DFT results

We ran CCSD(T)//ωB97X-D3(BJ) on dissociative electron attachment to gas-phase SrF2 yielding SrF⁻ + F (remark: not checked against measurements) and found that its Eth (thermochemical, 0 K) is 4.88 eV.